AlMe2(OiPr) adsorbed on bare θ-TaN(0001), ending in Ta, molecular adsorption, coverage 1.12 nm⁻²
functional: r2SCAN+rVV10
remark: the surface is metastable, as it has a lower form; at best metastable, as a reacted form is lower in r2SCAN+rVV10
largest change in C-H bond length on adsorption: 0.060 Å